DFT results

Calculations on Al2 As1 Ga1 N2 (space group I4mm) with rMS-RPBEl yield an atomic volume of 12.8 Å3/atom.
With PBEsol+DMFT, we obtain for SrMn2Al9 (space group P6/mmm) a maximum long-time d-shell magnetic moment in the paramagnetic phase of 1.081 μ_B, a largest instantaneous d-electron local moment of 2.088 μ_B and a mass enhancement m*/m of 2.136.
With DD-RSH-CAM, we obtain for Cs2NiTeO6 (space group P-3m1) (at 16 GPa) a calculated E_g (direct) of 4.891 eV.
Calculations on N2 Nb1 Ta1 (space group Cm) with PET-OMAD-S (machine-learned potential) yield a formation enthalpy of -0.89 eV atom⁻¹.